We ran rev-vdW-DF2//r2SCAN+rVV10 on methoxo(methyl)bis(methylcyclopentadienyl)hafnium adsorbed on a full inhibitor layer of acetic acid (bound by AcOH → C2H3O2* + ½ H2; 7.6 per nm²), less one molecule per cell, on clean (0001) facet of Ru (simulation cell cross-section 1.57 nm²) (remark: not checked against measurements) and found that its molecular adsorption energy (negative if bound) is -0.51 eV.